Task: estimate the RPBE//rev-vdW-DF2 result for the reaction MoO(OH)* + H* → MoO* + H2O* on Mo/Si-terminated tetragonal MoSi2(110) (remark: this method puts whole depositions too far uphill).
Answer: reaction energy (each species adsorbed separately) 1.39 eV

Q: What does PBE0-D3(BJ)//ωB97X-D3(BJ) give for the electron-impact fragmentation of SiF₃Br gas into the cation SiF₂Br⁺ and the atomic anion F⁻ (remark: not checked against measurements)?
A: The thermochemical threshold energy at 0 K is 11.82 eV.